Simulation summary

Formula	Space group	Case	Functional	Remark	Result
orthorhombic Sr2LaGaO5	Fmmm	substitutional vanadium impurity at the gallium site	r2SCAN with HSE06 band edges	-	unpaired electrons (charge +2) 0.00; unpaired electrons (charge +1) 1; unpaired electrons (charge 0) 2; unpaired electrons (charge -1) 3; unpaired electrons (charge -2) 4
orthorhombic PNF2	Cmc2_1	fluorine self-interstitial (F_i)	r2SCAN+rVV10 with HSE06 band edges	-	unpaired electrons (charge +1) 0.00; unpaired electrons (charge 0) 1; unpaired electrons (charge -1) 0.00
triclinic HfZrO4 (hafnium zirconate)	P-1	hafnium vacancy defect (v_Hf)	r2SCAN with HSE06 band edges	further charges may be stable	unpaired electrons (charge 0) 0.00; unpaired electrons (charge -3) 1; unpaired electrons (charge -4) 0.00
monoclinic La3ONS2	C2/m	substitutional carbon impurity at the oxygen site (C_O)	r2SCAN with HSE06 band edges	further charges may be stable	unpaired electrons (charge +4) 0.00; unpaired electrons (charge +2) 0.00; unpaired electrons (charge +1) 1; unpaired electrons (charge -1) 1; unpaired electrons (charge -2) 0.00
monoclinic SrCa4O5	C2/m	substitutional lanthanum impurity at the strontium site (La_Sr)	r2SCAN with HSE06 band edges	further charges may be stable	unpaired electrons (charge +1) 0.00; unpaired electrons (charge 0) 1
Bi2W2O9	Pbcn	Co on W's site	r2SCAN with HSE06 band edges	further charges may be stable	unpaired electrons (charge +2) 5; unpaired electrons (charge +1) 4; unpaired electrons (charge -2) 5; unpaired electrons (charge -4) 3
alpha-phosphorus(V) nitride	C2/c	substitutional silicon impurity at the nitrogen site (Si_N), at (0.14, 0.36, 0.9), Wyckoff 8f	r2SCAN with HSE06 band edges	-	unpaired electrons (charge +3) 0.00; unpaired electrons (charge +2) 1; unpaired electrons (charge +1) 0.00; unpaired electrons (charge 0) 1; unpaired electrons (charge -1) 0.00
cubic Mg3ZnO4	P-43m	magnesium vacancy defect (v_Mg)	r2SCAN with HSE06 band edges	-	unpaired electrons (charge -1) 1; unpaired electrons (charge -2) 0.00